First-principles data

We ran r2SCAN+rVV10 on C10H12Cl2N2Si (C2/c) and found that its m_h* along [101] is 8.7 mₑ.

We ran DFT (r2SCAN) on CaGeTe2 (Pm) and found that its r2SCAN E_g w/o SOC is 1.09 eV.